First-principles data

Formula & Space group & Functional & Calculated smallest direct gap [eV] \\
\hline
orthorhombic Ge$_{2}$NBr & Pmn2$_{1}$ & PBE0@PBE & 2.222 \\